DFT results

r2SCAN+SOC run on HfNi5 in Cmmm, orthorhombic, (100) in-plane biaxial strain of +3%, no out-of-plane cell relaxation (remark: doubtful: the average over energy may be far from the value at the Fermi level itself, and can even change the other way) finished: mean density of states in a window of roughly ±0.2 eV centred on EF = 1.083 states/eV per atom
r²SCAN run on CaZrPt2Sn in I-4m2 finished: ρ = 9.622 g/cm^3, mean distance to the closest neighbouring atom = 2.781 Å, a = 4.310 Å, cell parameter along the c axis = 11.90 Å, mean distance d_avg of the 8 nearest atoms from the Zr site = 2.895 Å
HSE06 run on AlGa5P2Sb4 in P3m1, trigonal finished: minimum optical phonon frequency ω_min at the Γ point (imaginary modes negative) = 33.74 cm^-1
PBEsol run on CdMgTe4Zn2 in R3m, rhombohedral finished: elastic stiffness constant C13 = 28.20 GPa, elastic stiffness constant C33 = 79.17 GPa, elastic stiffness constant C44 = 13.37 GPa, VRH Poisson's ratio = 0.330, aggregate compressional wave velocity VP = 3.529 km/s, vt (polycrystal) = 1.776 km/s
WC run on Y2AsO2 in I4/mmm finished: minimum optical phonon frequency ω_min at the Γ point (imaginary modes negative) = 71.21 cm^-1
r²SCAN run on CaRb2Te4Th in P2/m, monoclinic finished: mean distance d_avg of the 3 nearest atoms from the Te site = 3.192 Å
vdW-DF3-opt1 run on Ca2GeSiZn2 in C2/m, monoclinic (remark: doubtful: it includes the strain energy of another functional's geometry) finished: E_form = -0.56 eV atom⁻¹
r²SCAN run on BeLiO4V in I-4, tetragonal finished: electron band mass = 3.69 m₀